First-principles data

Crystal & Symmetry & Method & Remark & Result \\
\hline
Na$_{7}$Ti$_{16}$O$_{32}$ & Pm, monoclinic & r2SCAN & the magnetic order is undecided & site magnetic moment (max.) 0.35 μB; magnetization 0.14 T; magnitude of the spin polarization at the Fermi level 100 %; energetic preference for ferromagnetism over the lowest-lying alternative ordering 1 meV per magnetic atom \\
LaNb$_{3}$O$_{9}$ & P2$_{1}$/m, monoclinic & HSE06 & - & V/N 15 Å3/atom \\